r²SCAN run on Ca₄Zn₃Ge (space group R3̄m) finished: closest Ca–Zn contact distance = 3.07 Å, closest Ca–Ge contact distance = 3.10 Å